| Crystal | Symmetry | Functional | Result |
|---|---|---|---|
| RhIn5 | I4/mcm | r²SCAN | plasma energy 3.90 eV; r.m.s. Fermi speed 5.68 ×10⁵ m/s; bulk resistivity × electron mean free path 19.8 ×10⁻¹⁶ Ω m²; lowest plasma frequency ωp 3.46 eV; maximum plasma frequency 4.67 eV; ρ × λ (best axis) 14.0 ×10⁻¹⁶ Ω m² |
| Ca-Ag-Al compound CaAg₂Al₅ | Immm | r²SCAN | plasma energy 5.48 eV; r.m.s. Fermi speed 9.10 ×10⁵ m/s; bulk resistivity × electron mean free path 15.7 ×10⁻¹⁶ Ω m²; lowest plasma frequency ωp 4.78 eV; maximum plasma frequency 6.54 eV; ρ × λ (best axis) 11.3 ×10⁻¹⁶ Ω m² |
| Ce₃Ru₂Au₂Si₄ (cerium ruthenium gold silicide) | Immm | r²SCAN | plasma energy 1.90 eV; r.m.s. Fermi speed 2.29 ×10⁵ m/s; bulk resistivity × electron mean free path 33.9 ×10⁻¹⁶ Ω m²; lowest plasma frequency ωp 1.64 eV; maximum plasma frequency 2.15 eV; ρ × λ (best axis) 26.5 ×10⁻¹⁶ Ω m² |
| Li-U-Pd compound Li₂UPd₅ | I4/mmm | r²SCAN | plasma energy 2.18 eV; r.m.s. Fermi speed 2.72 ×10⁵ m/s; bulk resistivity × electron mean free path 33.6 ×10⁻¹⁶ Ω m²; lowest plasma frequency ωp 1.92 eV; maximum plasma frequency 2.30 eV; ρ × λ (best axis) 31.9 ×10⁻¹⁶ Ω m² |
| Sr-Mg compound Sr₅Mg₂ | C2/c | r²SCAN | plasma energy 1.22 eV; r.m.s. Fermi speed 1.91 ×10⁵ m/s; bulk resistivity × electron mean free path 69.6 ×10⁻¹⁶ Ω m²; lowest plasma frequency ωp 0.97 eV; maximum plasma frequency 1.35 eV; ρ × λ (best axis) 58.0 ×10⁻¹⁶ Ω m² |
| La5Ir2Ag | I4/mcm | r²SCAN | plasma energy 2.36 eV; r.m.s. Fermi speed 2.48 ×10⁵ m/s; bulk resistivity × electron mean free path 24.3 ×10⁻¹⁶ Ω m²; lowest plasma frequency ωp 2.27 eV; maximum plasma frequency 2.41 eV; ρ × λ (best axis) 23.7 ×10⁻¹⁶ Ω m² |
| Ni-Cu-Zn compound NiCu₄Zn₃ | C2/m | r²SCAN | plasma energy 6.59 eV; r.m.s. Fermi speed 8.14 ×10⁵ m/s; bulk resistivity × electron mean free path 9.63 ×10⁻¹⁶ Ω m²; lowest plasma frequency ωp 6.35 eV; maximum plasma frequency 6.76 eV; ρ × λ (best axis) 9.28 ×10⁻¹⁶ Ω m² |
| CGaSbSc₄ | Cmcm | r²SCAN | plasma energy 1.08 eV; r.m.s. Fermi speed 3.26 ×10⁵ m/s; bulk resistivity × electron mean free path 146 ×10⁻¹⁶ Ω m²; lowest plasma frequency ωp 0.82 eV; maximum plasma frequency 1.45 eV; ρ × λ (best axis) 92.5 ×10⁻¹⁶ Ω m² |
| Mg-Hf-Zr compound MgHf₂Zr | P4mm | r²SCAN | plasma energy 3.73 eV; r.m.s. Fermi speed 3.50 ×10⁵ m/s; bulk resistivity × electron mean free path 13.6 ×10⁻¹⁶ Ω m²; lowest plasma frequency ωp 3.36 eV; maximum plasma frequency 3.91 eV; ρ × λ (best axis) 11.9 ×10⁻¹⁶ Ω m² |
| Sc-Fe-Co-Ga compound ScFe₃Co₈Ga₄ | R3̄m | r²SCAN | plasma energy 4.01 eV; r.m.s. Fermi speed 4.17 ×10⁵ m/s; bulk resistivity × electron mean free path 14.7 ×10⁻¹⁶ Ω m²; lowest plasma frequency ωp 3.37 eV; maximum plasma frequency 4.29 eV; ρ × λ (best axis) 13.3 ×10⁻¹⁶ Ω m² |
| La-Hf-Zn compound LaHfZn₂ | P4/mmm | r²SCAN | plasma energy 3.44 eV; r.m.s. Fermi speed 3.76 ×10⁵ m/s; bulk resistivity × electron mean free path 17.7 ×10⁻¹⁶ Ω m²; lowest plasma frequency ωp 2.43 eV; maximum plasma frequency 3.85 eV; ρ × λ (best axis) 14.4 ×10⁻¹⁶ Ω m² |
| La2NiPdSb2 | P-6m2 | r²SCAN | plasma energy 1.61 eV; r.m.s. Fermi speed 3.08 ×10⁵ m/s; bulk resistivity × electron mean free path 73.0 ×10⁻¹⁶ Ω m²; lowest plasma frequency ωp 0.80 eV; maximum plasma frequency 1.89 eV; ρ × λ (best axis) 55.3 ×10⁻¹⁶ Ω m² |
| Ru₂ZnGe (ruthenium zinc germanide) | Fm3̄m | r²SCAN | plasma energy 6.88 eV; r.m.s. Fermi speed 5.26 ×10⁵ m/s; bulk resistivity × electron mean free path 6.38 ×10⁻¹⁶ Ω m²; spin polarization of the current -5 % |
| Zr-Ga-Al compound Zr₃Ga₃Al | C2/m | r²SCAN | plasma energy 2.37 eV; r.m.s. Fermi speed 3.01 ×10⁵ m/s; bulk resistivity × electron mean free path 28.5 ×10⁻¹⁶ Ω m²; lowest plasma frequency ωp 2.15 eV; maximum plasma frequency 2.61 eV; ρ × λ (best axis) 26.1 ×10⁻¹⁶ Ω m² |
| As₃GeHf₆P₂ | C2/m | r²SCAN | plasma energy 3.85 eV; r.m.s. Fermi speed 5.61 ×10⁵ m/s; bulk resistivity × electron mean free path 20.1 ×10⁻¹⁶ Ω m²; lowest plasma frequency ωp 2.77 eV; maximum plasma frequency 4.87 eV; ρ × λ (best axis) 13.5 ×10⁻¹⁶ Ω m² |
| TiPd2 | Immm | r²SCAN | plasma energy 4.34 eV; r.m.s. Fermi speed 5.01 ×10⁵ m/s; bulk resistivity × electron mean free path 14.0 ×10⁻¹⁶ Ω m²; lowest plasma frequency ωp 3.76 eV; maximum plasma frequency 5.19 eV; ρ × λ (best axis) 9.54 ×10⁻¹⁶ Ω m² |